When rhombohedral CoPd2Ni4(11-20) surface (R3m) (film thickness 3.9 Å) is calculated with DFT-PBEsol, the magnetic moment is 0.82 μB/atom.
We ran DFT-HSE06 on tetragonal AgFeRh4Al2 (P4/mmm) and found that its magnetic moment is 0.64 μB/atom.
When a 2D slab of monoclinic WV3Se8 (Cm) (1-layer-thick film) is calculated with HSE06+D3(BJ), the magnetic moment is 0.25 μB/atom.
We ran DFT (LDA) on orthorhombic LaCoRhPt3 (Imma) (remark: not the ground state) and found that its magnetic moment is 0.21 μB/atom.
When rhombohedral CrNbCN(11-20) surface (R3m) (film thickness 6.1 Å) is calculated with DFT-HSE06 (remark: doubtful: the run may have ended in a false, metastable or unconverged electronic or spin state), the magnetic moment is 0.28 μB/atom.
When rhombohedral Fe2Co3(10-11) surface (R-3m) (film thickness 8.5 Å) is calculated with optPBE-vdW (remark: not the ground state), the magnetic moment is 2.01 μB/atom.
When tetragonal Co2AgCu(100) surface (I4/mmm) (film thickness 8.9 Å) is calculated with DFT-PBEsol, the magnetic moment is 0.91 μB/atom.
When orthorhombic CoPt2(001) surface (Cmcm) (film thickness 9.5 Å) is calculated with DFT-r2SCAN, the magnetic moment is 0.92 μB/atom.
When orthorhombic V4Ru8GaSi3 (Pmmm) is calculated with DFT-r2SCAN, the magnetic moment is 0.17 μB/atom.
We ran PBEsol+U on the (001) surface of HoTiGe (P4/nmm) (7.6 Å film) and found that its magnetic moment is 1.29 μB/atom.
We ran DFT-r2SCAN on tetragonal LaPdMnGe2(100) surface (I-4m2) (film thickness 8.5 Å) and found that its magnetic moment is 0.81 μB/atom.
When Mn2Ni4Zn3 (C2/m) is calculated with AM05, the magnetic moment is 0.83 μB/atom.
When rhombohedral Mn2Fe2Co(11-20) surface (R3m) (film thickness 3.6 Å) is calculated with DFT-HSE06, the magnetic moment is 3.08 μB/atom.
We ran r²SCAN+rVV10 on a 2D slab of hexagonal Fe2Ga2S5 (P63/mmc) (2 layers thick) (remark: not the ground state) and found that its magnetic moment is 0.89 μB/atom.
When rhombohedral NpO2F2 (R-3m) is calculated with rVV10, the magnetic moment is 0.20 μB/atom.
When Co3PdPtNi3 (Fmmm) is calculated with DFT-r2SCAN, the magnetic moment is 1.12 μB/atom.
When a sheet of MgMoF6 (C2/m) (2 layers) is calculated with HSE03, the magnetic moment is 0.25 μB/atom.
When orthorhombic MnAu5Cu6(001) surface (Immm) (film thickness 5.9 Å) is calculated with DFT-r2SCAN, the magnetic moment is 0.36 μB/atom.
We ran DFT-r2SCAN on tetragonal MnCo5(101) surface (P4/mmm) (film thickness 7.1 Å) (remark: doubtful) and found that its magnetic moment is 2.06 μB/atom.
We ran vdW-DF-cx on orthorhombic Ca3FeN3(001) surface (Cmcm) (film thickness 12.4 Å) and found that its magnetic moment is 0.36 μB/atom.
When orthorhombic AgCo2NiF8(010) surface (Cmmm) (film thickness 10.2 Å) is calculated with DFT-HSE06 (remark: not the ground state), the magnetic moment is 0.75 μB/atom.
When trigonal TaFeTe2 (P3m1) is calculated with rVV10, the magnetic moment is 0.22 μB/atom.
We ran DFT (LDA) on CoPt5 (Cmmm) and found that its magnetic moment is 0.52 μB/atom.
We ran DFT (LDA) on tetragonal KMoPO5Cl (P4/nmm) and found that its magnetic moment is 0.11 μB/atom.
We ran DFT-PBEsol on the (100) surface of Fe8Zn (I4/mmm) (8.4 Å film) and found that its magnetic moment is 2.13 μB/atom.
When tetragonal Fe2PtPd(110) surface (P4/mmm) (film thickness 7.6 Å) is calculated with HISS (remark: doubtful: the run may have ended in a false, metastable or unconverged electronic or spin state), the magnetic moment is 1.87 μB/atom.
We ran PBEsol+SOC on tetragonal DyMn2Ge2(100) surface (I4/mmm) (film thickness 3.9 Å) and found that its magnetic moment is 2.12 μB/atom.
We ran DFT-HSE06 on TmMnO3 (Pnma) and found that its magnetic moment is 1.20 μB/atom.
We ran EV93 on HoSF (P4/nmm) and found that its magnetic moment is 1.33 μB/atom.
When tetragonal VNbO4(100) surface (P-421m) (film thickness 9.4 Å) is calculated with vdW-DF, the magnetic moment is 0.33 μB/atom.
When trigonal RuPd2O6 (P-31m) is calculated with rVV10, the magnetic moment is 0.22 μB/atom.
When hexagonal CsVCl3(11-20) surface (film thickness 14.4 Å) is calculated with DFT-PBEsol (remark: not the ground state), the magnetic moment is 0.45 μB/atom.